First-principles data

pyrite-type O2Sn, Mo_Sn center, 12.5% Mo doping by DFT (r2SCAN) → net spin moment of the cell 1.969 μB, largest spin moment on one atom 1.298 μB